DFT results

With WC, we obtain for the (010) face of orthorhombic ordered W$_{0.75}$Mo$_{0.25}$ (No. 65) (4.5 Å thick film) a WF of 4.80 eV.
Calculations on SnPtSe4 (P2/m) with WC yield a theoretical band gap of 0.00 eV.
Calculations on a (11-20)-oriented Ge3SSeTe surface (P3m1) (4.0 Å thick) with WC (remark: doubtful: it includes the strain energy of another functional's geometry) yield a surface energy γ of 0.33 J m⁻².
Calculations on a free-standing 2D crystal of monoclinic HfZrS$_2$Se$_2$ (No. 8) (2-layer) with LDA (remark: doubtful) yield an electron affinity χ of 5.72 eV.
With PBE+D3(BJ), we obtain for sulfur at the chlorine position (site 4 of 4) in triclinic ordered Hf$_{0.5}$Zr$_{0.5}$Cl$_4$ (No. 1) (1 in every 24 substituted) a net spin magnetization integrated over the cell of 1.002 Bohr magnetons and a maximum site-projected spin moment of 0.472 Bohr magnetons.
With SCAN, we obtain for oxygen at the nitrogen position (next to 3 Ta and 3 W) in trigonal TiTaWN$_3$ (No. 156) (1 in every 12 substituted) (remark: doubtful: it includes the strain energy of another functional's geometry) an energy of substitution of -0.10 eV.
Calculations on the (110) face of tetragonal MnCuZn$_2$ (No. 123) (7.7 Å thick film) with PBE yield an average nearest-neighbor distance of 2.585 Å, a slab thickness d between the centres of the outermost atoms of 5.815 Å and a closest atom–atom distance of 2.550 Å.
With PBE, we obtain for the (100) face of orthorhombic ZnSnN$_2$ (No. 29) (5.9 Å thick film) an average nearest-neighbor distance of 1.970 Å, a slab thickness d between the centres of the outermost atoms of 3.868 Å and a closest atom–atom distance of 1.908 Å.